First-principles data

Compound & Symmetry & System & Method & Result \\
\hline
Hg2 Mn1 Pd5 & No. 12 & - & r2SCAN & formation energy per atom -0.3 eV/atom \\
Mg2 Mo1 N4 W1 & No. 57 & - & HSE06 & computed energy gap 1.4 eV \\
C8 Ta1 Ti7 & No. 225 & - & r2SCAN & bulk elastic modulus 274 GPa \\
Gd1 O9 Ta3 & No. 11 & - & HSE06 & computed minimum direct energy gap 5.05 eV; bandgap calculated with spin–orbit coupling (SOC) 4.84 eV \\
Nb2Ru5SiB2 & P4/mbm & - & r2SCAN & shear modulus of elasticity 164 GPa; Young's modulus of elasticity 416 GPa \\
Ru2ZrAl & P4/mmm & - & r2SCAN & formation energy per atom -0.7 eV/atom \\
Cs1 S2 Sc1 & No. 152 & - & r2SCAN & D_calc 2.87 g/cm^3; decomposition energy ΔEd (compound minus competing phases) 112 meV/atom; atomisation energy per atom 4.51 eV/atom \\
As3 Be2 Ge2 P1 & No. 5 & (301̄) facet & r2SCAN & E_surf 1.0 J/m² \\